Calculated properties

[LAK] TiVO4 (space group Pmc2_1, orthorhombic): magnetic moment = 0.17 μB/atom
[DFT-PBEsol] NiPd3Ge2Si2 (space group Pm, monoclinic): mean distance from Ni to its 10 nearest neighbours = 2.593 Å, mean distance from Pd to its 10 nearest neighbours = 2.664 Å
[DFT-PBEsol] WGeSi (space group C2/m), (100) surface, 12.4 Å film: density of states within about 0.2 eV of the Fermi level = 0.458 states/eV per atom
[DFT-PBEsol] hexagonal gadolinium(III) chloride(0001), 8.1 Å film: surface energy = 0.17 J/m2
[DFT (LDA)] Ga2Al3P2As3(010) (space group Cm, monoclinic), 4.0 Å film: electron affinity = 3.79 eV
[DFT-PBE] HfVN2(11-20) (space group P-6m2, hexagonal), 7.4 Å film: computed band gap = 0.00 eV
[PBE+D3(BJ)] Sb2Se2Te (space group R3m): formation energy = -0.23 eV/atom
[PBEsol+D3] Mg2H2O3 (space group P-3m1), sheet, 3 layers: electron affinity = 0.93 eV
[PET-OMat-S (machine-learned potential)] SnSi2O6 (space group C2, monoclinic), bismuth at the tin position, 1 in 4: substitution energy = 2.32 eV
[rSCAN] chalcopyrite zinc silicon arsenide(110), 7.9 Å film: electron affinity = 4.63 eV
[DFT (r2SCAN)] InGa2AsP2 (space group Cc): formation energy = -0.44 eV/atom
[revPBE+D3] Cd3SeTe2 (space group Cm, monoclinic), arsenic at the selenium position, 1 in 5 (remark: doubtful): net spin moment of the cell = 0.186 μB, largest spin moment on one atom = 0.050 μB
[DFT-PBEsol] Pt3NiSi4 (space group Pm, monoclinic), neutral platinum vacancy defect (site 3 of 3), 32-atom cell: density of states within about 0.4 eV of the Fermi level = 0.273 states/eV per atom
[DFT (LDA)] AuAl(001) (space group Pnma, orthorhombic), 12.5 Å film (remark: doubtful: it includes the strain energy of another functional's geometry): surface energy = 1.43 J/m2
[DFT-PBEsol] SnSi2Ge3 (space group Imm2, orthorhombic): volume = 23.4 Å³/atom
[DFT-PBEsol] TiN (space group I4/mmm), neutral N vacancy, under -4.5% of biaxial strain in the (001) plane, 32-atom cell, N-rich (remark: doubtful: it includes the strain energy of another functional's geometry): formation energy = 2.44 eV